First-principles data

| Crystal | Symmetry | Method | Remark | Result |
|---|---|---|---|---|
| sodium hydrogen phosphoramidate | P63 | r2SCAN meta-GGA | - | maximum phonon frequency 3127 cm-1; highest zone-center longitudinal optical phonon frequency 3127 cm-1; mean phonon frequency 911 cm-1; equivalent Debye temperature for the first phonon frequency moment 1748 K; largest phonon DOS gap 1361 cm-1; zero-point energy 169.5 meV atom⁻¹ |
| BiCoSeO6 | P-31c | r2SCAN+U | - | maximum phonon frequency 730 cm-1; mean phonon frequency 400 cm-1; equivalent Debye temperature for the first phonon frequency moment 768 K; largest phonon DOS gap 57 cm-1; zero-point energy 74.5 meV atom⁻¹; specific heat cv at 298 K 0.364 J/(g K) |
| LaAuSn | F-43m | r2SCAN meta-GGA | may be too low, without LO-TO splitting | maximum phonon frequency 149 cm-1 |
| C5H8F4N2O | C2/c | r2SCAN+rVV10 | - | maximum phonon frequency 3106 cm-1; mean phonon frequency 1049 cm-1; equivalent Debye temperature for the first phonon frequency moment 2013 K; largest phonon DOS gap 1518 cm-1; zero-point energy 195.2 meV atom⁻¹; specific heat cv at 298 K 1.07 J/(g K) |
| Ag2CaF8Ga | P2/m | r2SCAN meta-GGA | - | maximum phonon frequency 534 cm-1; highest zone-center longitudinal optical phonon frequency 534 cm-1; mean phonon frequency 235 cm-1; equivalent Debye temperature for the first phonon frequency moment 452 K; largest phonon DOS gap 0 cm-1; zero-point energy 43.8 meV atom⁻¹ |
| Ba3MnO9Sn2 | P-3m1 | r2SCAN+U | - | maximum phonon frequency 757 cm-1; highest zone-center longitudinal optical phonon frequency 756 cm-1; mean phonon frequency 298 cm-1; equivalent Debye temperature for the first phonon frequency moment 571 K; largest phonon DOS gap 52 cm-1; zero-point energy 55.4 meV atom⁻¹ |
| AgS2Y | P3m1 | r2SCAN meta-GGA | - | maximum phonon frequency 342 cm-1; highest zone-center longitudinal optical phonon frequency 342 cm-1; mean phonon frequency 167 cm-1; equivalent Debye temperature for the first phonon frequency moment 321 K; largest phonon DOS gap 11 cm-1; zero-point energy 31.1 meV atom⁻¹ |
| GaLi2Mo4O16Rb3 | I-42d | r2SCAN meta-GGA | - | maximum phonon frequency 962 cm-1; mean phonon frequency 358 cm-1; equivalent Debye temperature for the first phonon frequency moment 687 K; largest phonon DOS gap 299 cm-1; zero-point energy 66.6 meV atom⁻¹; specific heat cv at 298 K 0.501 J/(g K) |